{"formula": "NbReSi", "sg": "P6̄2m", "xc": "DFT (PBE)", "cell volume per atom [A^3/atom]": 15.0}
{"formula": "SnSSe", "case": "nanosheet", "xc": "SCAN", "remark": "doubtful", "ionisation energy [eV]": 6.38}